Calculated properties

Formula, System, Theory, Remark, Result
bare Mo(110), "H2 adsorbed on a full inhibitor layer of pyrrole (bound by pyrrole → C4H4N* + ½ H2; 4.6 per nm²), 1.54 nm² cell", r2SCAN+rVV10, -, minimum H(molecule)–C(surface) distance 2.90 Å; net charge of the adsorbed molecule by Bader charge analysis 0.00 e
"initially bare amorphous InGaZnO4, after replacing 0.9 O per nm² by 2 F each", 1.16 nm² cell, r2SCAN+rVV10, one patch of a glass that a learned potential made, "mean Bader charge (added F bonded to 1 Ga, 1 In and 1 Zn, with at least one of those over 0.6 Å above it) -0.79 e; mean F-In bond length (added F bonded to 1 Ga, 1 In and 1 Zn, with at least one of those over 0.6 Å above it) 2.164 Å; mean F-Zn bond length (added F bonded to 1 Ga, 1 In and 1 Zn, with at least one of those over 0.6 Å above it) 2.025 Å; mean F-Ga bond length (added F bonded to 1 Ga, 1 In and 1 Zn, with at least one of those over 0.6 Å above it) 2.226 Å"